DFT results

| formula | space group | case | functional | remark | change in work of separation per He solute atom vs. the undoped crystal, without surface relaxation [eV] | peak cohesive stress in unrelaxed cleavage, approximated by the stress at r2SCAN's peak-stress opening [GPa] | relative change in peak traction compared with the pure crystal, estimated at the r2SCAN peak opening [%] |
|---|---|---|---|---|---|---|---|
| Cu (copper) | Fm-3m, cubic | brittle cleavage on a (100) plane containing an interstitial helium layer, 3.92 He atoms/nm² (1 per 4 primitive surface cells), charge-neutral supercell, cleaved between atomic layers 1.79 Å apart | RPBE on rescaled r2SCAN geometries | not checked against measurements | -2.21 | 8.67 | -52.5 |